| formula | symmetry | method | remark | net moment [μB per atom] |
|---|---|---|---|---|
| tetragonal LiCu₂Se₂ | P-42₁m, #113 | r²SCAN | - | 0.00 |
| tetragonal Mo₂₃Rh₄Al₃ | P4/nmm, #129 | r²SCAN | - | 0.00 |
| HfTa2Ga4 | I4/mmm | r²SCAN | - | 0.00 |
| orthorhombic NiTi₁₁O₂₄ | Immm, #71 | HSE | - | 0.00 |
| trigonal ZnHfN₂ | P3m1, #156 | HSEsol | - | 0.00 |
| tetragonal V₂GeSiAs₂ | P-4m2, #115 | revTPSS | - | 0.00 |
| Li7SrCo10Al12 | P4/nmm | r²SCAN | the magnetic order is undecided | 0.09 |
| rhombohedral Mg₆Zn₇GaTe₇Se₇ | R3, #146 | HSEsol | - | 0.00 |
| orthorhombic MgBe₂Te₃ | Cmc2₁, #36 | r2SCAN+rVV10 | - | 0.00 |
| monoclinic KLaBiScO₆ | Pc, #7 | r²SCAN | - | 0.00 |
| monoclinic Zn₄TiGe₂SiN₈ | P2, #3 | r²SCAN | - | 0.00 |
| orthorhombic CsLi₂TlTiO₄ | Ima2, #46 | r2SCAN+rVV10 | - | 0.00 |
| tetragonal Y₂MgRh₂ | P4/mbm, #127 | GGA-PBEsol | - | 0.00 |
| triclinic B₂₅C₆N₂₅ | P1, #1 | HSE | - | 0.00 |
| tetragonal ScZrN₂ | I4₁/amd, #141 | revTPSS | - | 0.00 |
| alpha-NaOH | Cmcm | r2SCAN+rVV10 | - | 0.00 |
| Ta4InC3 | P63/mmc | r²SCAN | - | 0.00 |
| trigonal Lu₂Sn₂S₅ | P-3m1, #164 | HSE06+D3 | - | 0.00 |
| Ta7Sn2H | I4/mmm | r²SCAN | - | 0.00 |
| rhombohedral vanadium sesquioxide | - | SCAN | the magnetic order is undecided | 0.00 |
| tetragonal ThOs₂P₂ | I4/mmm, #139 | r2SCAN+rVV10 | - | 0.00 |
| tetragonal Ra₂SnO₄ | I4/mmm, #139 | HSE | - | 0.00 |
| orthorhombic VRu₂ | Immm, #71 | r²SCAN | - | 0.00 |
| monoclinic NH₄C₂HO₄N₆ | P2₁/c, #14 | r2SCAN+rVV10 | - | 0.00 |